| crystal | symmetry | case | theory | remark | result |
|---|---|---|---|---|---|
| m-HfO2 | - | bromine replacing oxygen (Br(O)), charge 0, spin 1/2, on the O site with 3 Hf at a mean 2.08 Å, about C1 symmetry, nucleus: Hf with 7 O at 2.05 to 2.26 Å, 5.48 Å from the atom with the most spin | DD-PBE0 on HSE06 geometries | - | net spin on the atom (in its Voronoi cell) 0.005 electrons |
| 4H-SiC | P63mc | Al on Si's site next to Be on Si's site, 4H polytype, charge 0, spin 1/2, on the hexagonal site of Si and the quasi-cubic site of Si, about Cs symmetry, nucleus: Si with 4 C at 1.87 to 1.90 Å, 1.87 Å from the atom with the most spin, mean of 2 alike, the lower in isotropic coupling's size of 2 such | r2SCAN on HSE06 geometries | the ground state is unsure; may be spin-contaminated | net spin on the atom (in its Voronoi cell) 0.006 electrons |
| HfZrO4 | Pc | Al on Hf's site next to interstitial H, polar orthorhombic phase, Hf and Zr in alternate (001) planes, charge +1, spin 1/2, about C1 symmetry, nucleus: Hf with 7 O at 2.08 to 2.22 Å, 2.13 Å from the atom with the most spin | HSE | a lower, rearranged state exists | net spin on the atom (in its Voronoi cell) -0.014 electrons; net s spin on the atom (in its PAW sphere) -0.001 electrons; net p spin on the atom (in its PAW sphere) -0.001 electrons; net d spin on the atom (in its PAW sphere) -0.014 electrons |
| c-Si | - | substitutional gold complexed with an interstitial vanadium atom, charge 0, spin 1, about C3v symmetry, nucleus: Si with 4 Si at 2.35 to 2.36 Å, 8.22 Å from the atom with the most spin, mean of 3 alike | DD-PBE0 on HSE06 geometries | - | net spin on the atom (in its Voronoi cell) -0.014 electrons |